Computed values

gas-phase dissociation SeMe(vinyl) → Se(vinyl) + CH3 by r2SCAN-D4//ωB97X-D3(BJ) (remark: not checked against measurements) => bond dissociation energy D_0 2.39 eV
gas-phase dissociation Mg(iPr-amd)2 → Mg(iPr-amd) + iPr-amd, iPr-amd: N,N'-diisopropylacetamidinato by r2SCAN-D4//ωB97X-D3(BJ) (remark: not checked against measurements) => bond dissociation energy D_0 4.35 eV